DFT results

1. Ag₂Mn₃(P₂O₇)₂ (P1̄): HSE06 calculated band gap 3.47 eV
2. RbCeRuH₆ (F4̄3m): HSE06 calculated band gap 3.19 eV
3. chalcopyrite cadmium tin arsenide: HSE06 calculated band gap 0.28 eV; vs experiment: band gap 0.26 eV (chalcopyrite, 0 K)
4. NiTi₂O₅ (Cmcm): HSE06 calculated band gap 3.33 eV
5. Rb₃TaF₈ (P6₃mc): r2SCAN calculated band gap 4.51 eV
6. alluaudite-type NaCo₃(HPO₄)₂(PO₄): r2SCAN+U calculated band gap 3.37 eV
7. Fr₂BeH₄ (Pnma): HSE06 calculated band gap 5.06 eV
8. Sr₂YScSe₄ (P2/m): HSE06 calculated band gap 0.00 eV
9. Au8Al2Ge (C2/m): HSE06 calculated band gap 0.00 eV
10. VSe₄At (C2/c): r2SCAN+rVV10 calculated band gap 0.00 eV
11. Sc₄CSe₃ (I4/mmm): HSE06 calculated band gap 0.00 eV
12. Gd₂SeCl₄ (C2/c): HSE06 calculated band gap 4.00 eV
13. CeNiPaS4 (P-1): HSE06 calculated band gap 0.35 eV
14. Ag₂Sc₂GeO₆ (C2/m): HSE06 calculated band gap 3.33 eV
15. Ba₂Ag₄GeBi₃ (P4̄m2): r2SCAN+rVV10 calculated band gap 0.00 eV
16. ordered Hf₀.₅Ti₁.₅Ru (P4/mmm): r2SCAN calculated band gap 0.00 eV
17. CsICl₃ (I4/mmm): HSE06 calculated band gap 2.37 eV
18. ZnIn₂Se₃S (P1): r2SCAN+rVV10 calculated band gap 1.56 eV
19. CuAg₂ZnGa (Imm2): r2SCAN calculated band gap 0.00 eV
20. RbCeMgCl₆ (P3̄1c): r2SCAN+U calculated band gap 2.16 eV
21. Na₂BaPa₂O₇ (I4/mmm): r2SCAN calculated band gap 3.58 eV
22. Pb₂IrF₈ (C2/m): r2SCAN calculated band gap 0.42 eV
23. neptunium monotelluride (NpTe) (Fm3̄m): HSE06 calculated band gap 0.00 eV
24. C16H13FO3S (P-1): r2SCAN+rVV10 calculated band gap 3.51 eV
25. GeAsTe₃ (P2₁/m): HSE06 calculated band gap 0.00 eV
26. Ho₃Cu₃Sb₄ (I4̄3d): HSE06 (remark: 4f levels left out) calculated band gap 0.63 eV
27. double perovskite strontium copper tungstate: r2SCAN calculated band gap 1.18 eV
28. BiNiPtO₆ (P4₂nm): r2SCAN+U calculated band gap 0.06 eV
29. Y₆P₂TeS₃ (C2/m): HSE06 calculated band gap 0.00 eV
30. ordered Sr₀.₂₅Ca₀.₇₅Se (Cmmm): HSE06 calculated band gap 2.97 eV
31. Rb2HgTe2 (Ibam): r2SCAN+rVV10 calculated band gap 1.53 eV
32. AcH₂I (P3̄m1): r2SCAN+rVV10 calculated band gap 3.06 eV